[HSE06] baddeleyite-type HfO2, defect pair of W at the Hf position and La at the Hf position, ground-state structure at each charge state q (remark: not checked against measurements): lowest principal value of the force dipole tensor at defect charge q = +1, Fermi level at the top of the valence band (positive when it dilates the crystal) = 6.5 eV, P2 (principal elastic dipole components ordered P1 ≤ P2 ≤ P3, positive = expansive), q = +1, EF = E_VBM = 14.9 eV, P1 in the +1 charge state for EF = Ev (elastic dipole principal values ordered P1 ≥ P2 ≥ P3, positive for dilatation of the crystal) = 17.6 eV
[HSE06] 4H-SiC, defect pair of interstitial O and Ga at the Si position, ground-state structure at each charge state q (remark: the pair may not be bound; not checked against measurements): lowest principal value of the force dipole tensor at defect charge q = -1, Fermi level at the top of the valence band (positive when it dilates the crystal) = 12.5 eV, P2 (principal elastic dipole components ordered P1 ≤ P2 ≤ P3, positive = expansive), q = -1, EF = E_VBM = 13.3 eV, P1 in the -1 charge state for EF = Ev (elastic dipole principal values ordered P1 ≥ P2 ≥ P3, positive for dilatation of the crystal) = 37.7 eV
[DD-r2SCAN] α-Al2O3, defect pair of Zn at the Al position and Ca at the Al position, ground-state structure at each charge state q (remark: the pair may not be bound; not checked against measurements): lowest principal value of the force dipole tensor at defect charge q = -2, Fermi level at the top of the valence band (positive when it dilates the crystal) = 18.1 eV, P2 (principal elastic dipole components ordered P1 ≤ P2 ≤ P3, positive = expansive), q = -2, EF = E_VBM = 40.3 eV, P1 in the -2 charge state for EF = Ev (elastic dipole principal values ordered P1 ≥ P2 ≥ P3, positive for dilatation of the crystal) = 44.2 eV
[DD-r2SCAN] zircon-type HfSiO4, defect pair of an O vacancy and Al at the Si position, ground-state structure at each charge state q (remark: not checked against measurements): lowest principal value of the force dipole tensor at defect charge q = +1, Fermi level at the top of the valence band (positive when it dilates the crystal) = -2.5 eV, P2 (principal elastic dipole components ordered P1 ≤ P2 ≤ P3, positive = expansive), q = +1, EF = E_VBM = 3.1 eV, P1 in the +1 charge state for EF = Ev (elastic dipole principal values ordered P1 ≥ P2 ≥ P3, positive for dilatation of the crystal) = 14.7 eV
[DD-r2SCAN] AlN, defect pair of S at the N position and Hf at the Al position, ground-state structure at each charge state q (remark: not checked against measurements): lowest principal value of the force dipole tensor at defect charge q = +1, Fermi level at the top of the valence band (positive when it dilates the crystal) = 26.1 eV, P2 (principal elastic dipole components ordered P1 ≤ P2 ≤ P3, positive = expansive), q = +1, EF = E_VBM = 29.0 eV, P1 in the +1 charge state for EF = Ev (elastic dipole principal values ordered P1 ≥ P2 ≥ P3, positive for dilatation of the crystal) = 29.8 eV
[HSE06] Si, defect pair of a substitutional Te atom and a substitutional In atom, ground-state structure at each charge state q: lowest principal value of the force dipole tensor at defect charge q = +1, Fermi level at the top of the valence band (positive when it dilates the crystal) = 13.4 eV, P2 (principal elastic dipole components ordered P1 ≤ P2 ≤ P3, positive = expansive), q = +1, EF = E_VBM = 15.2 eV, P1 in the +1 charge state for EF = Ev (elastic dipole principal values ordered P1 ≥ P2 ≥ P3, positive for dilatation of the crystal) = 15.2 eV
[DD-r2SCAN] quartz-type GeO2, defect pair of P at the Ge position and N at the O position, ground-state structure at each charge state q (remark: not checked against measurements): lowest eigenvalue of the elastic dipole tensor in charge state 0 (positive for lattice expansion) = -4.2 eV, intermediate principal elastic dipole component, charge 0 (sign convention: positive = expansive) = -2.1 eV, largest principal value of the elastic dipole tensor in charge state 0 (positive for lattice expansion) = -0.4 eV